Computed values

Q: What does HSE06 ΔSCF on r2SCAN+rVV10 geometries give for a surface N atom (bonded to 3 Ga, and to Si of the adsorbate; 0.2 Å above the adsorbate-free surface's top heavy atom) beside reacted SiMe3(NMe2) (split into C4H12NSi (on Ga and N) and CH3 (on Ga)) on bare GaN(10-10) (coverage 1.01 per nm²) (remark: its lab check passed, but had no case like this; other products may be lower)?
A: The N 1s core-electron binding energy (CEBE) from the adsorbate-free substrate's vacuum level on a scale anchored to one measured line is 402.38 eV and the ΔBE(N 1s) vs. the substrate peak is 0.60 eV.

Task: estimate the RPBE ΔSCF on r2SCAN+rVV10 geometries result for an N atom (bonded to 3 Ti of the surface) of adsorbed atomic N on O/TiN(111) (1 ML in bulk-continuation N sites, 1/3 of the O present as OH) (1.08 nm⁻² coverage) (remark: its lab check passed, but had no case like this; an idealized termination; a bond of the surface opens).
Answer: N 1s core-level binding energy relative to EF (calibrated against one experimental peak) 395.97 eV and ΔBE(N 1s) vs. the substrate peak -1.25 eV

Task: estimate the PBEsol ΔSCF on r2SCAN geometries result for an N atom (bonded to 5 Ta at 2.14 to 2.30 Å; in the electrode's outer plane) in a stack of amorphous SiO2 sandwiched between TaN(001) electrodes with 4.0 additional O atoms/nm² (remark: atoms' shifts narrowly missed their lab check; one small model of the interface).
Answer: N 1s core-level binding energy referenced to EF and calibrated against one experimental peak 397.67 eV, N 1s core-level shift relative to the mean binding energy inside the electrode -0.65 eV, initial-state ΔBE(N 1s) vs. mean line in the electrode interior -0.59 eV and final-state effect on the nitrogen 1s binding energy relative to the average inside the electrode -0.06 eV

Q: What does PBEsol ΔSCF on r2SCAN+rVV10 geometries give for a surface N atom (bonded to H and Si, and to Ta of the adsorbate; donating an H bond to N; 0.1 Å above the adsorbate-free surface's top heavy atom) beside the adsorbed product of the step N-Ta(NMe2)4* + NH3 → N-Ta(NH2)(NMe2)3* + HNMe2 (earlier: Ta(NMe2)5 binds at N-H and loses NMe2 as HNMe2) on NH2- and NH-covered beta-phase Si3N4(0001) (6.0 and 6.0 per nm², respectively) (0.67 nm⁻² coverage) (remark: its lab check passed, but had no case like this; the product may have lower forms)?
A: The N 1s core-electron binding energy (CEBE) from the adsorbate-free substrate's vacuum level on a scale anchored to one measured line is 401.05 eV and the ΔBE(N 1s) vs. the substrate peak is 0.50 eV.